Relaxed structures from a DFT study of randomly placed Ta atoms on Al sites in RuAl (Pm-3m); 2.8 per 100 lattice sites, or 6% of the Al sites

They can include metastable forms, forms that only their symmetry keeps from distorting, and reference structures, such as a clean host or a free molecule. Many lattices were held, and may come from another functional. Learned potentials proposed many of the starting structures, and made any amorphous part.

A periodic cell (100 Al, 106 Ru and 6 Ta atoms), relaxed in PBEsol with the lattice free:
212
Lattice="-0.0019 -11.947 5.9757 2.9854 -5.9739 -11.9529 14.93 2.9891 2.9878" pbc="T T T"
Al 4.47 -7.466 -10.478
Ru 2.955 -8.985 -8.995
Ru 5.98 -8.987 -8.977
Ru 2.958 -5.954 -8.987
Ru 5.989 -5.954 -8.985
Ru 8.94 -5.986 -8.984
Ru 11.976 -5.989 -8.993
Al 4.454 -13.46 -7.492
Al 4.449 -10.475 -7.491
Al 7.476 -10.475 -7.485
Ta 4.463 -7.471 -7.517
Al 7.466 -7.47 -7.482
Al 10.471 -7.463 -7.496
Al 13.447 -7.48 -7.472
Al 4.464 -4.458 -7.497
Al 7.47 -4.458 -7.484
Ta 10.476 -4.462 -7.49
Al 13.457 -4.483 -7.472
Al 16.407 -4.475 -7.481
Ru 2.978 -14.934 -5.984
Ru 5.964 -14.927 -5.989
Ru 5.939 -11.963 -6.002
Ru 8.983 -11.977 -6.003
Ru 2.982 -11.949 -5.977
Ru 11.947 -11.948 -5.985
Ru 2.97 -8.974 -5.965
Ru 5.968 -8.985 -5.98
Ru 8.976 -8.96 -5.992
Ru 11.939 -8.958 -5.982
Ru 14.931 -8.967 -5.979
Ru 2.981 -5.97 -5.976
Ru 8.962 -5.967 -5.98
Ru 11.961 -5.993 -5.966
Ru 14.931 -5.984 -5.981
Ru 5.965 -5.935 -5.982
Ru 2.985 -2.976 -5.991
Ru 5.968 -2.996 -5.975
Ru 8.946 -2.971 -5.961
Ru 11.98 -2.974 -5.961
Ru 14.929 -2.983 -5.974
Al 4.473 -16.413 -4.494
Al 7.461 -16.406 -4.5
Al 4.461 -13.45 -4.486
Al 7.431 -13.442 -4.488
Al 10.469 -13.432 -4.485
Al 13.464 -13.403 -4.487
Al 4.456 -10.466 -4.474
Ta 7.483 -10.529 -4.466
Al 10.475 -10.464 -4.482
Al 13.435 -10.448 -4.485
Al 16.424 -10.449 -4.488
Al 4.464 -7.468 -4.477
Al 10.469 -7.47 -4.474
Al 13.452 -7.485 -4.467
Al 16.411 -7.478 -4.481
Ta 1.466 -4.464 -4.458
Al 4.471 -4.46 -4.471
Al 10.464 -4.468 -4.477
Al 13.439 -4.501 -4.487
Al 16.406 -4.488 -4.491
Al 7.471 -4.445 -4.455
Al 10.474 -1.5 -4.487
Al 13.449 -1.477 -4.474
Al 16.406 -1.481 -4.489
Ta 7.46 -7.423 -4.447
Ru 2.973 -14.934 -2.991
Ru 5.966 -14.929 -2.992
Ru 8.945 -14.903 -3.011
Ru 11.975 -14.913 -3.01
Ru 14.921 -14.922 -2.988
Ru 17.907 -14.925 -2.983
Ru 5.942 -11.963 -2.964
Ru 8.982 -11.977 -2.963
Ru 2.982 -11.949 -2.986
Ru 11.947 -11.949 -2.987
Ru 14.931 -11.931 -2.994
Ru 2.986 -8.959 -2.983
Ru 5.951 -8.961 -2.967
Ru 8.985 -8.963 -2.959
Ru 11.94 -8.96 -2.982
Ru 14.932 -8.966 -2.984
Ru 2.998 -5.984 -2.967
Ru 11.943 -5.971 -2.989
Ru 14.935 -5.975 -2.985
Ru 5.943 -5.947 -2.962
Ru 8.987 -5.945 -2.964
Ru 2.994 -2.961 -2.965
Ru 5.963 -2.976 -2.978
Ru 8.965 -2.976 -2.984
Ru 11.957 -2.988 -2.993
Ru 14.915 -2.999 -2.999
Al 4.468 -13.445 -1.489
Al 7.452 -13.443 -1.479
Al 10.475 -13.445 -1.475
Al 13.451 -13.424 -1.494
Al 16.4 -13.418 -1.512
Al 1.486 -10.457 -1.494
Al 4.454 -10.462 -1.469
Al 7.466 -10.461 -1.473
Al 10.471 -10.467 -1.472
Al 13.434 -10.454 -1.496
Al 16.421 -10.45 -1.491
Al 1.489 -7.478 -1.486
Al 4.467 -7.472 -1.456
Al 7.467 -7.46 -1.47
Al 10.472 -7.45 -1.476
Al 13.439 -7.465 -1.495
Al 16.408 -7.481 -1.476
Al 1.482 -4.475 -1.48
Al 4.467 -4.459 -1.466
Al 7.468 -4.465 -1.484
Al 10.474 -4.456 -1.475
Al 13.435 -4.488 -1.498
Al 16.411 -4.485 -1.483
Al 1.486 -1.478 -1.481
Al 4.479 -1.484 -1.473
Al 7.468 -1.498 -1.488
Al 10.468 -1.501 -1.493
Al 13.423 -1.488 -1.495
Ru 2.973 -11.953 0.003
Ru 8.959 -11.955 0.004
Ru 5.965 -11.943 0.003
Ru 11.955 -11.95 0.004
Ru 14.925 -11.936 0.001
Ru 2.973 -8.963 0.007
Ru 5.972 -8.962 0.002
Ru 8.963 -8.959 -0.003
Ru 11.945 -8.954 -0.005
Ru 14.921 -8.96 0.001
Ru 2.972 -5.968 -0.003
Ru 5.976 -5.971 -0.006
Ru 8.963 -5.964 -0.004
Ru 11.953 -5.966 0.001
Ru 14.926 -5.971 0.004
Ru 2.975 -2.99 0.004
Ru 5.974 -2.983 0.003
Ru 8.964 -2.98 0.003
Ru 11.962 -2.99 0.004
Ru 14.903 -3.002 0.026
Ru 2.987 0.004 0.005
Ru 5.959 -0.012 0.021
Ru 8.983 -0.017 0.021
Ru 11.95 0.002 -0.001
Ru 14.901 0.027 0.023
Al 1.484 -13.426 1.497
Al 4.468 -13.449 1.478
Al 7.447 -13.432 1.498
Al 1.486 -10.458 1.494
Al 4.464 -10.456 1.485
Al 7.467 -10.455 1.483
Al 10.461 -10.456 1.478
Al 13.42 -10.432 1.48
Al 16.415 -10.441 1.484
Al 1.484 -7.464 1.492
Al 4.462 -7.451 1.478
Al 7.47 -7.46 1.478
Al 10.468 -7.45 1.471
Al 13.437 -7.464 1.494
Al 1.482 -4.492 1.484
Al 4.492 -4.497 1.48
Al 7.467 -4.479 1.493
Al 10.453 -4.48 1.491
Al 13.428 -4.501 1.513
Al 4.462 -1.522 1.486
Al 7.468 -1.509 1.497
Al 10.485 -1.522 1.491
Al 13.427 -1.491 1.509
Al 10.475 1.497 1.49
Al 13.417 1.515 1.514
Ru 2.984 -11.95 2.987
Ru 5.947 -11.959 2.975
Ru 8.982 -11.964 2.971
Ru 11.945 -11.939 2.987
Ru 14.905 -11.916 2.973
Ru 2.979 -8.962 2.979
Ru 11.936 -8.954 2.983
Ru 14.924 -8.961 2.985
Ru 5.954 -8.942 2.965
Ru 8.986 -8.944 2.962
Ru 2.976 -5.971 2.985
Ru 5.978 -5.985 2.986
Ru 8.969 -5.981 2.977
Ru 11.942 -5.975 2.991
Ru 14.927 -5.978 2.994
Ru 5.971 -2.992 2.992
Ru 8.967 -2.987 2.985
Ru 11.945 -3.001 2.988
Ru 14.923 -2.992 2.981
Ru 11.94 -0.003 2.989
Ru 14.922 0.004 2.987
Al 1.486 -10.459 4.481
Ta 7.469 -10.454 4.471
Al 10.461 -10.453 4.483
Al 4.468 -10.447 4.481
Al 13.423 -10.435 4.483
Al 4.462 -7.466 4.463
Al 7.49 -7.475 4.458
Al 10.463 -7.458 4.48
Al 13.434 -7.472 4.479
Al 7.486 -4.491 4.459
Al 10.448 -4.481 4.481
Al 13.436 -4.482 4.479
Al 13.419 -1.511 4.461
Ru 11.939 -8.953 5.974
Ru 14.924 -8.961 5.975
Ru 5.96 -8.931 5.982
Ru 8.983 -8.94 5.99
Ru 11.95 -5.965 5.969
Ru 14.923 -5.979 5.967
Ru 14.919 -2.987 5.967
Al 7.469 -10.447 7.464
Al 13.434 -7.463 7.468

A periodic cell (100 Al, 106 Ru and 6 Ta atoms), relaxed in PBEsol with the lattice free:
212
Lattice="-2.9889 5.9782 -11.9428 2.9876 -11.9551 -5.9705 -14.9355 -2.9873 -0.0015" pbc="T T T"
Al -13.433 -7.474 -16.42
Al -10.472 -7.475 -16.433
Al -7.47 -7.471 -16.434
Al -4.477 -7.485 -16.428
Al -7.472 -4.466 -16.434
Al -4.478 -4.464 -16.439
Ta -1.491 -4.481 -16.42
Ru -8.992 -8.989 -14.958
Ru -8.993 -5.951 -14.96
Ru -11.947 -8.972 -14.938
Ru -11.945 -5.965 -14.938
Ru -5.959 -5.959 -14.947
Ru -3.007 -5.993 -14.909
Ru 0.02 -5.994 -14.91
Ru -14.913 -5.949 -14.918
Ru -14.934 -2.988 -14.929
Ru -11.952 -2.977 -14.931
Ru -8.969 -2.979 -14.936
Ru -5.978 -2.978 -14.938
Ru -3.004 -2.961 -14.917
Al -13.411 -7.454 -13.451
Ta -7.493 -7.471 -13.459
Al -7.487 -4.454 -13.459
Al -4.496 -4.454 -13.452
Al -13.421 -10.464 -13.431
Al -10.47 -10.464 -13.436
Al -10.471 -7.47 -13.442
Al -4.494 -7.489 -13.437
Al -1.482 -7.489 -13.444
Al -13.426 -4.464 -13.423
Al -10.467 -4.465 -13.439
Al -1.482 -4.463 -13.447
Al -16.435 -1.502 -13.438
Al -13.445 -1.499 -13.433
Al -10.455 -1.496 -13.432
Al -7.471 -1.495 -13.435
Al -4.497 -1.485 -13.42
Al -1.493 -1.485 -13.428
Al -7.47 1.492 -13.434
Al -4.478 1.493 -13.434
Ru -2.987 -8.994 -11.953
Ru 0.034 -8.992 -11.96
Ru -14.93 -5.978 -11.955
Ru -11.944 -5.975 -11.951
Ru -2.988 -5.96 -11.968
Ru 0.026 -5.952 -11.97
Ru -5.983 -5.937 -11.951
Ru -2.989 -2.995 -11.958
Ru -14.939 -0.007 -11.951
Ru -14.943 2.989 -11.955
Ru -11.958 2.996 -11.951
Ru -5.972 2.994 -11.954
Ru -2.982 2.996 -11.955
Ru -11.944 -8.968 -11.94
Ru -8.985 -8.985 -11.929
Ru -5.984 -9.012 -11.944
Ru -8.98 -5.959 -11.938
Ru -14.939 -2.988 -11.94
Ru -11.951 -2.98 -11.94
Ru -8.967 -2.988 -11.943
Ru -5.982 -2.992 -11.939
Ru -11.954 -0.001 -11.949
Ru -8.96 -0.001 -11.948
Ru -5.973 0.001 -11.941
Ru -2.988 0 -11.946
Ru -8.96 2.995 -11.95
Al -13.429 -7.455 -10.453
Ta -1.425 -7.467 -10.452
Al -13.442 -4.494 -10.464
Al -10.471 -4.495 -10.463
Al -7.483 -4.473 -10.451
Al -4.461 -4.464 -10.455
Al -1.483 -4.462 -10.452
Al -13.446 -1.495 -10.461
Al -10.457 -1.491 -10.468
Al -7.472 -1.497 -10.458
Al -4.472 -1.501 -10.46
Al -1.508 -1.519 -10.47
Al -16.433 1.497 -10.468
Al -13.464 1.488 -10.483
Al -10.46 1.512 -10.497
Al -7.454 1.494 -10.477
Al -4.461 1.512 -10.467
Al -1.504 1.493 -10.463
Al -10.471 -10.465 -10.421
Al -4.474 -10.481 -10.419
Al -13.428 -10.442 -10.431
Al -7.485 -10.448 -10.408
Al -10.469 -7.467 -10.443
Al -7.491 -7.465 -10.441
Ta -4.53 -7.474 -10.433
Al -4.48 4.471 -10.448
Ru -8.968 -11.957 -8.953
Ru -11.952 -8.953 -8.951
Ru -8.964 -8.954 -8.951
Ru -14.932 -5.973 -8.956
Ru -11.951 -5.969 -8.955
Ru -8.963 -5.97 -8.957
Ru -14.952 -3.013 -8.983
Ru -11.934 -3.005 -8.976
Ru -8.988 -3.002 -8.972
Ru -5.962 -3.006 -8.969
Ru -2.988 -2.993 -8.952
Ru -14.953 0.012 -8.982
Ru -11.939 0.018 -8.985
Ru -8.985 0.021 -8.987
Ru -5.954 0.013 -8.982
Ru -2.983 -0.009 -8.969
Ru -8.953 2.967 -8.979
Ru -5.975 2.984 -8.956
Ru -2.975 2.993 -8.959
Ru -11.955 -11.961 -8.949
Ru -5.979 -11.954 -8.95
Ru -5.993 -8.982 -8.923
Ru -2.982 -8.983 -8.93
Ru 0.029 -8.983 -8.921
Ru -5.996 -5.944 -8.935
Ru -2.984 -5.949 -8.936
Ru 0.024 -5.942 -8.929
Al -10.447 -13.452 -7.474
Al -1.488 -10.48 -7.451
Al 1.516 -10.483 -7.455
Al -13.424 -10.443 -7.46
Al -10.447 -10.443 -7.479
Al -10.458 -7.458 -7.463
Al -7.481 -7.463 -7.452
Al -1.5 -7.45 -7.461
Al -13.441 -4.491 -7.463
Al -10.457 -4.498 -7.462
Ta -13.446 -1.499 -7.464
Al -10.458 -1.491 -7.465
Ta -7.466 -1.49 -7.46
Al -4.469 -1.494 -7.462
Al -1.501 -1.508 -7.464
Al -10.479 1.485 -7.486
Al -7.47 1.478 -7.487
Al -4.459 1.485 -7.487
Al -1.488 1.468 -7.485
Al -7.49 -10.475 -7.444
Al -4.488 -10.483 -7.439
Al -4.489 -7.462 -7.444
Al -13.422 -7.448 -7.44
Al -7.492 -4.472 -7.443
Al -4.483 -4.468 -7.441
Al -1.483 -4.456 -7.44
Ru -8.975 -11.956 -5.969
Ru -5.98 -11.96 -5.961
Ru -2.982 -11.959 -5.964
Ru -0.009 -11.98 -5.986
Ru -11.922 -11.937 -5.987
Ru -11.945 -8.962 -5.968
Ru -8.969 -8.955 -5.973
Ru -5.979 -8.96 -5.977
Ru -2.983 -8.96 -5.982
Ru -0.008 -8.945 -5.996
Ru -11.944 -5.969 -5.96
Ru -8.965 -5.975 -5.961
Ru -5.978 -5.969 -5.969
Ru -2.987 -5.973 -5.972
Ru 0.004 -5.976 -5.971
Ru -14.952 -3.013 -5.955
Ru -2.991 -2.988 -5.96
Ru 0.003 -2.98 -5.958
Ru -14.955 0.008 -5.953
Ru -11.935 0.02 -5.953
Ru -8.985 0.026 -5.951
Ru -5.954 0.024 -5.954
Ru -2.983 -0.001 -5.97
Ru -11.926 -3.01 -5.948
Ru -8.988 -3.002 -5.944
Ru -5.96 -3.003 -5.941
Al -10.445 -10.444 -4.481
Al -7.488 -10.437 -4.499
Al -13.442 -7.472 -4.478
Al -10.456 -7.472 -4.477
Al -7.469 -7.466 -4.483
Al -4.481 -7.47 -4.483
Al -1.5 -7.461 -4.483
Al 1.498 -7.46 -4.48
Al -13.439 -4.491 -4.465
Al -7.474 -4.495 -4.466
Al -4.467 -4.501 -4.462
Al -1.492 -4.488 -4.477
Al -13.443 -1.498 -4.47
Al -10.459 -1.488 -4.457
Al -7.471 -1.487 -4.468
Al -4.472 -1.492 -4.466
Al -1.51 -1.508 -4.458
Al -4.451 1.491 -4.459
Al -1.49 1.478 -4.466
Al -10.452 -4.511 -4.441
Ru -11.947 -5.992 -2.983
Ru -8.957 -5.987 -2.975
Ru -5.975 -5.983 -2.982
Ru -2.986 -5.981 -2.98
Ru -0.002 -5.983 -2.984
Ru -14.929 -2.996 -2.987
Ru -11.948 -2.991 -2.986
Ru -8.959 -2.99 -2.983
Ru -5.98 -2.997 -2.994
Ru -2.988 -2.999 -2.982
Ru 0.001 -2.999 -2.987
Ru -5.97 0.002 -2.983
Ru -2.982 -0.004 -2.975
Al -13.425 -4.5 -1.514
Al -10.456 -4.487 -1.496
Al -7.467 -4.483 -1.491
Al -10.461 -1.491 -1.495
Al -7.469 -1.49 -1.495
Al -4.494 -1.509 -1.508
Al -1.489 -1.507 -1.504
Ru -14.913 -3.011 -0.021

A periodic cell (100 Al, 106 Ru and 6 Ta atoms), relaxed in PBEsol with the lattice free:
212
Lattice="-0.0006 -5.9723 11.9365 -8.9632 8.9662 5.9726 -11.9528 -8.9671 -2.9878" pbc="T T T"
Al -13.445 -7.471 -1.493
Al -10.478 -7.487 -1.482
Ru -11.96 -8.968 0.004
Ru -14.948 -5.977 -0.001
Ru -11.957 -5.983 0.008
Ru -8.975 -5.999 0.019
Ru -8.981 -2.968 0.026
Ru -5.95 -2.967 0.023
Al -13.454 -7.462 1.481
Al -10.46 -7.474 1.491
Al -16.438 -4.479 1.489
Al -13.453 -4.482 1.491
Al -10.469 -4.481 1.504
Al -7.468 -4.48 1.506
Al -4.466 -4.484 1.501
Al -13.441 -1.503 1.493
Al -10.476 -1.472 1.508
Al -7.47 -1.48 1.506
Al -4.459 -1.477 1.512
Al -1.49 -1.492 1.496
Al -4.479 1.497 1.497
Ru -11.949 -8.952 2.961
Ru -8.97 -8.968 2.977
Ru -14.954 -5.981 2.978
Ru -11.962 -5.981 2.979
Ru -8.962 -5.976 2.975
Ru -5.975 -5.982 2.971
Ru -17.938 -2.982 2.98
Ru -14.948 -2.981 2.981
Ru -11.96 -2.981 2.983
Ru -8.962 -2.976 2.977
Ru -5.971 -2.98 2.97
Ru -2.98 -2.984 2.981
Ru -17.947 -0.026 3.006
Ru -14.923 -0.018 2.999
Ru -11.96 0.007 2.995
Ru -8.964 0.008 2.993
Ru -5.973 0.006 2.983
Ru -2.985 0.005 2.993
Ru -8.962 2.994 2.984
Ru -5.981 2.996 2.984
Al -10.465 -10.473 4.428
Al -13.467 -4.486 4.446
Al -10.46 -4.459 4.429
Al -7.455 -4.485 4.441
Al -4.483 -4.48 4.434
Ta -13.458 -10.478 4.458
Al -13.454 -7.463 4.466
Al -10.455 -7.458 4.452
Al -7.474 -7.473 4.461
Al -16.452 -4.465 4.455
Al -19.441 -1.512 4.496
Al -16.434 -1.506 4.489
Al -13.443 -1.509 4.486
Al -10.458 -1.491 4.467
Al -7.458 -1.492 4.464
Al -4.492 -1.493 4.465
Al -1.498 -1.495 4.465
Al -16.43 1.483 4.485
Al -13.443 1.502 4.474
Al -10.458 1.507 4.468
Al -7.457 1.513 4.462
Al -4.5 1.511 4.461
Al -13.407 4.485 4.508
Al -10.456 4.481 4.479
Al -7.474 4.487 4.477
Ru -8.991 -8.977 5.947
Ru -14.967 -5.96 5.948
Ru -11.94 -5.949 5.942
Ru -8.983 -5.94 5.94
Ru -5.956 -5.95 5.945
Ru -8.94 -3.005 5.947
Ru -3.009 -3.01 5.94
Ru -8.941 0.023 5.949
Ru -3.012 0.017 5.949
Ru -11.937 -11.973 5.975
Ru -14.982 -8.964 5.964
Ru -11.922 -8.963 5.959
Ru -17.93 -2.99 5.966
Ru -14.94 -2.995 5.965
Ru -11.967 -3.01 5.952
Ru -5.978 -2.992 5.959
Ru -17.927 -0.001 5.965
Ru -14.934 0.001 5.966
Ru -11.963 0.018 5.954
Ru -5.978 0.003 5.963
Ru -14.917 2.973 5.993
Ru -11.944 2.983 5.976
Ru -8.961 2.989 5.969
Ru -5.98 2.997 5.964
Ru -11.942 5.98 5.982
Ru -8.967 5.973 5.972
Ru -8.964 8.956 5.979
Al -4.456 -7.452 7.444
Ta -7.466 -7.447 7.443
Al -19.417 -1.497 7.448
Al -4.509 -1.51 7.445
Al -4.501 1.501 7.449
Al -13.444 -10.468 7.466
Al -10.468 -10.467 7.458
Al -16.459 -7.459 7.477
Ta -13.455 -7.455 7.47
Al -10.458 -7.437 7.457
Al -16.442 -4.472 7.459
Al -13.46 -4.479 7.462
Al -10.455 -4.473 7.46
Al -7.458 -4.474 7.463
Al -4.483 -4.477 7.46
Al -1.495 -4.495 7.46
Al -16.433 -1.495 7.461
Al -13.453 -1.496 7.461
Ta -10.447 -1.493 7.461
Al -7.457 -1.491 7.461
Al -16.432 1.478 7.471
Al -13.437 1.484 7.476
Al -10.449 1.503 7.461
Al -7.454 1.504 7.46
Al -10.454 4.48 7.466
Al -7.471 4.482 7.465
Ru -17.934 -2.994 8.945
Ru -5.966 2.989 8.948
Ru -11.948 -11.957 8.951
Ru -9.001 -11.957 8.957
Ru -14.959 -8.985 8.967
Ru -11.93 -8.98 8.963
Ru -9.002 -8.962 8.959
Ru -5.935 -8.96 8.955
Ru -17.924 -5.974 8.963
Ru -14.964 -5.958 8.98
Ru -5.955 -5.961 8.971
Ru -2.991 -5.967 8.954
Ru -11.933 -5.945 8.973
Ru -8.977 -5.949 8.973
Ru -14.937 -2.993 8.956
Ru -11.963 -3.008 8.965
Ru -8.939 -3.006 8.976
Ru -5.976 -2.993 8.959
Ru -3.008 -3.003 8.972
Ru -14.933 0 8.955
Ru -11.957 0.02 8.969
Ru -8.938 0.022 8.974
Ru -5.973 0.004 8.955
Ru -11.945 2.983 8.951
Ru -8.958 2.982 8.951
Ru -8.968 5.97 8.96
Al -16.447 -7.484 10.445
Al -13.429 -7.488 10.439
Al -19.428 -4.492 10.433
Al -16.435 -1.492 10.424
Al -13.427 -1.493 10.426
Al -10.457 4.469 10.433
Al -7.452 4.463 10.431
Al -13.445 -10.466 10.457
Al -10.48 -10.472 10.487
Ta -7.467 -10.452 10.471
Al -10.464 -7.455 10.464
Al -7.469 -7.455 10.454
Al -4.46 -7.459 10.456
Al -16.453 -4.461 10.451
Al -13.45 -4.485 10.462
Al -10.455 -4.458 10.489
Al -7.451 -4.484 10.478
Al -4.48 -4.48 10.482
Al -1.494 -4.49 10.456
Al -10.453 -1.493 10.456
Al -7.457 -1.492 10.456
Al -4.5 -1.5 10.455
Al -13.447 1.511 10.45
Al -10.455 1.507 10.456
Al -7.452 1.511 10.463
Ru -14.945 -8.962 11.931
Ru -11.953 -8.96 11.942
Ru -17.952 -6.002 11.916
Ru -14.928 -6.001 11.915
Ru -11.957 -5.976 11.936
Ru -8.961 -5.974 11.945
Ru -5.968 -5.982 11.947
Ru -2.984 -5.973 11.944
Ru -17.958 -2.973 11.926
Ru -14.926 -2.966 11.924
Ru -11.951 -2.978 11.939
Ru -8.957 -2.978 11.946
Ru -5.977 -2.982 11.95
Ru -2.985 -2.979 11.942
Ru -14.92 -0.01 11.922
Ru -11.947 0.005 11.931
Ru -8.966 0.003 11.932
Ru -5.975 0 11.943
Ru -11.953 3.005 11.934
Ru -8.964 2.993 11.935
Ru -8.951 5.952 11.908
Al -16.438 -7.484 13.427
Al -19.436 -4.515 13.431
Ta -16.437 -4.501 13.418
Al -13.427 -4.49 13.414
Al -10.458 -4.475 13.432
Al -7.47 -4.478 13.431
Al -16.439 -1.486 13.422
Al -13.422 -1.486 13.42
Al -10.46 -1.487 13.431
Al -7.473 -1.484 13.429
Al -4.495 -1.501 13.445
Al -10.459 1.497 13.427
Al -7.489 1.481 13.415
Ru -14.905 -2.979 14.922
Ru -11.956 -2.982 14.922
Ru -11.952 0.007 14.925
Ru -8.968 0.002 14.923
Ru -5.984 0.006 14.927
Ru -8.966 2.986 14.919
Al -10.459 1.501 16.414
Al -7.486 1.489 16.415
